fluorinated monoclinic HfO2(-111), with 18.3 F per nm², surface Hf atom (bonded to 4 F and 4 O; 2.2 Å below the adsorbate-free surface's top heavy atom) beside intact adsorbed HCOOH, coverage 0.76 per nm² | PBEsol ΔSCF on r2SCAN+rVV10 geometries (remark: its lab check passed, but had no case like this; the surface is metastable, as it has a lower form; its calibration, in a metal, may not carry over; a bond of the surface opens; less sure for a transition metal in a compound) | Hf 4f7/2 core-electron binding energy (CEBE) from the adsorbate-free substrate's vacuum level on a scale anchored to one measured line 24.20 eV